Simulation summary

With GGA-PBEsol, we obtain for monoclinic Sn₅SiGe₂ (space group No. 8) an energy of mixing from Si3Ge and Sn3Ge in the C2/m structure of 25.61 meV/atom.
Calculations on SnSi2Ge (space group Cm) with GGA-PBEsol yield an energy of mixing from Si3Ge and Sn3Ge in the C2/m structure of 60.18 meV/atom.